Calculated properties

InAl3As4 in P-43m, cubic, Ru interstitial defect (Ru_i), chemically ordered alloy
functional: r²SCAN with HSE06 band edges
remark: a lower state may be missing
highest stable charge: 2 e

InAlP2 in P-4m2, tetragonal, vanadium on the In site
functional: r²SCAN with HSE06 band edges
remark: this method missed its lab check
highest stable charge: 1 e
lowest stable charge: -1 e

ferroelectric LiTaO3 in R3c, Pd on Ta's site
functional: r²SCAN with HSE06 band edges
remark: a further charge may be stable
highest stable charge: 2 e

BiSbTe3 in P2/m, monoclinic, Ag interstitial defect (Ag_i), chemically ordered alloy
functional: DD-RSH-CAM
remark: a lower state may be missing; this method missed its lab check
highest stable charge: 1 e
lowest stable charge: 0.00 e

normal spinel magnesium aluminate, Cd on the Mg site (Cd_Mg)
functional: r²SCAN with HSE06 band edges
highest stable charge: 1 e
lowest stable charge: 0.00 e

MgZn7Se8 in F-43m, cubic, Pt interstitial defect (Pt_i), chemically ordered alloy
functional: r²SCAN with HSE06 band edges
remark: a lower state may be missing
highest stable charge: 1 e
lowest stable charge: 0.00 e

HfZrO4 (HZO) in P21, monoclinic, Er on the Hf site (Er_Hf), chemically ordered alloy
functional: r²SCAN with HSE06 band edges
remark: this method missed its lab check
highest stable charge: 1 e
lowest stable charge: -1 e

Ge4Se3S in P-1, K on Ge's site, an ordered alloy, on the 2i site with 1 S + 2 Se neighbours at a mean 2.53 Å
functional: hybrid DFT (HSE06)
remark: not checked against measurements
highest stable charge: 0.00 e
lowest stable charge: -1 e

Al2SbAs in P-4m2, tetragonal, Ag interstitial defect (Ag_i), chemically ordered alloy
functional: hybrid DFT (HSE06)
remark: a lower state may be missing; this method missed its lab check
highest stable charge: 1 e
lowest stable charge: 0.00 e

MgZnSe2 in P-4m2, tetragonal, Ar interstitial defect (Ar_i), chemically ordered alloy
functional: r²SCAN+rVV10 with HSE06 band edges
remark: the carriers may be the host's own; a lower state may be missing
highest stable charge: 2 e
lowest stable charge: 0.00 e

Ta3N5 (tantalum(V) nitride) in Cmcm, orthorhombic, Sc on the Ta site (Sc_Ta), 4c Wyckoff site, 6 N neighbors, mean distance 2.08 Å
functional: hybrid DFT (HSE06)
highest stable charge: 3 e

Zn2SnO4 (zinc orthostannate) in P4122, tetragonal, Mo on the Zn site (Mo_Zn), lattice site of multiplicity 4 and Wyckoff letter a, bonded to 6 O, bond lengths averaging 2.13 Å
functional: hybrid DFT (HSE06)
remark: a lower state may be missing; a further charge may be stable
highest stable charge: 4 e
lowest stable charge: 0.00 e

Aurivillius-phase SrBi2Ta2O9 in Cmc21, Cu on Bi's site
functional: hybrid DFT (HSE06)
remark: a charge may not be stable; a further charge may be stable; this method missed its lab check
highest stable charge: 4 e
lowest stable charge: -2 e

A-type lanthana, Ca on the La site (Ca_La)
functional: r²SCAN with HSE06 band edges
remark: a further charge may be stable; this method missed its lab check
highest stable charge: 1 e
lowest stable charge: -1 e

ScAl7N8 in Cm, monoclinic, Se on the N site (Se_N), alloy with ordered site occupancy, 2a crystallographic site with 4 adjacent aluminum atoms, 1.94 Å away on average
functional: hybrid DFT (HSE06)
remark: a lower state may be missing; a further charge may be stable; this method missed its lab check
highest stable charge: 1 e
lowest stable charge: 0.00 e

MgZn3Se4 in P-43m, cubic, Ru on the Mg site (Ru_Mg), chemically ordered alloy
functional: hybrid DFT (HSE06)
highest stable charge: 2 e
lowest stable charge: -1 e